Task: estimate the DFT (r2SCAN) result for the gallium iridium niobium oxide Ga2IrNb3O12 (space group P21/c).
Answer: elastic shear modulus 96 GPa and Young's modulus E 252 GPa

Task: estimate the DFT (r2SCAN) result for the (150) surface of tantalum tungsten boride TaW2B (space group Cmcm).
Answer: surface energy 3.87 J/m2

Task: estimate the DFT (r2SCAN) result for Mg4B6O12Te (space group I-43m).
Answer: density 3.36 g/cm³, E_hull (compound itself excluded from the hull) 17 meV atom⁻¹ and cohesive energy (E_coh) 6.09 eV/atom

Q: What does DFT (r2SCAN) give for beta-cristobalite SiO2 (space group I-42d) (temperature: 300)?
A: The largest principal value of the r2SCAN BTE lattice thermal conductivity tensor at room temperature is 11.94 W/m·K, the r2SCAN-BTE orientationally averaged lattice thermal conductivity at room temperature in the isotopically pure limit is 11.55 W/m·K, the 4-phonon to total scattering rate ratio for heat-carrying modes (phonon BTE, r2SCAN, 300 K) is 30.9 %, the thermal-conductivity-weighted median phonon mean free path at room temperature from r2SCAN BTE calculations is 9.9 nm, the r2SCAN-BTE κl ∥ a at room temperature is 11.94 W/m·K and the phonon thermal conductivity along b at room temperature from r²SCAN Boltzmann transport calculations is 11.94 W/m·K.
In experiments on SiO2 (quartz, P3121), the thermal conductivity is 7.24 W/(m K) (single crystal, in the basal plane, 273 K).